Calculated properties

Task: estimate the BEEF-vdW result for Cu₃Ag₂Al₄ (Imm2) (remark: doubtful: it includes the strain energy of another functional's geometry).
Answer: excess enthalpy over a mechanical mixture of I4/mmm Cu₅Al₄ and I4/mmm Ag₅Al₄ 48.28 meV atom⁻¹